Computed values

compound; system; theory; remark; transition level above valence band of 3C-SiC (0/-1) [eV]; transition level below conduction band of 3C-SiC (0/-1) [eV]; 0/-1 CTL referenced to the VBM of amorphous SiO2 [eV]; Ec − E(0/-1), amorphous SiO2 [eV]
dangling bond on Si bonded to two C and one O, near the interface between SiO2 and the underlying 3C-SiC(001); 0.7 Å into the 3C-SiC from interface 1; DFT-HSE06; "one site in one model; one charge is only metastable; this method failed its lab check"; 2.89; -0.67; 5.02; 2.45